Calculated properties

ordered Mg₀.₂₅Cd₀.₇₅S (P4̄3m), (001) plane strained biaxially by -0.8% by PET-OMat-S (machine-learned potential) (remark: without LO-TO splitting) => ω_max(Γ) 320 1/cm